Calculated properties

1. Rb$_{4}$BeP$_{2}$ (R-3m, no. 166): an NMR calculation (GIPAW in r2SCAN-L, calibrated on measured shifts) shift of ³¹P -131 ppm